Simulation summary

elementary step OCHNCHC(O)O* + * → CHNCHO* + CO₂* on Cu(111) by rev-vdW-DF2 (remark: not checked against measurements) → reaction energy (each species adsorbed separately) 0.52 eV
gas-phase reaction WCl(OH)5 → W(OH)5 + Cl by ωB97M-V//PBE0-D3(BJ) → bond dissociation enthalpy at 298 K 266.4 kJ/mol, Gibbs energy of reaction at 298 K and 1 bar 225 kJ/mol, Gibbs energy of reaction at 500 K and 1 bar 197 kJ/mol, Gibbs energy of reaction at 700 K and 1 bar 170 kJ/mol
gaseous IrO2(OH)2⁺, singlet, cation of: dihydroxodioxoiridium by ωB97X-D3(BJ) → Hirshfeld charge on the Ir atom 1.00 e, Hirshfeld charge on each lone O on the central Ir -0.07 e, least positive Hirshfeld charge on one hydroxo ligand 0.07 e, most positive Hirshfeld charge on one hydroxo ligand 0.08 e
bare Co(0001) slab, reaction Ru(tmm)(CO)3 → Ru(tmm)(CO)2* + CO* (Ru(tmm)(CO)3 = tricarbonyl(trimethylenemethane)ruthenium) at a full inhibitor layer of ethanol (bound by EtOH → C2H5O* + ½ H2; 5.4 per nm²), less one molecule per cell,, 1.47 nm² of surface per supercell by optB88-vdW//r2SCAN+rVV10 (remark: not checked against measurements; the reference layer relaxed to a lower form) → reaction energy (from the separated reactants to the adsorbed products) -0.29 eV
RhCl(CO)2 adsorbed on Rh(211) by detailed balance with unit sticking on optB88-vdW//rev-vdW-DF2 (remark: the same calculation in rev-vdW-DF2 missed its lab check on binding energies; some starts fell apart, so it may be short-lived) → log10 of the desorption rate constant in s⁻¹ (200 °C) -27.6, log10 of the desorption rate constant in s⁻¹ (300 °C) -19.8, log10 of the desorption rate constant in s⁻¹ (400 °C) -14.3
bare W(110), Si atom (bonded to O and 3 C) of intact adsorbed SiMe3(OMe), coverage 0.88 per nm² by r2SCAN ΔSCF on r2SCAN+rVV10 geometries (remark: not checked against measurements) → initial-state part of the Si 2p3/2 shift (relative to Si bonded to O and 3 C in gaseous SiMe3(OMe), after adding the adsorbate-free surface's work function) 2.00 eV
Mn(OH)₂⁺ + O + 2e⁻ channel in electron ionization of gaseous MnO(OH)₂ by CCSD(T)//ωB97X-D3(BJ) (remark: not checked against measurements; some of this molecule's thresholds have a large triples correction; spin-contaminated) → thermochemical threshold energy at 0 K 12.49 eV
Si(111), with one Cl on each top Si atom, after replacing 0.9 Cl per nm² by F, 1.15 nm² cell by r2SCAN+rVV10 → mean Bader charge before the modification (surface Si bonded to 1 F of the added atoms) 0.71 e, mean Bader charge after the modification (surface Si bonded to 1 F of the added atoms) 0.89 e, mean length of the intact back bonds to Si before the modification (surface Si bonded to 1 F of the added atoms) 2.349 Å, mean length of the intact back bonds to Si after the modification (surface Si bonded to 1 F of the added atoms) 2.349 Å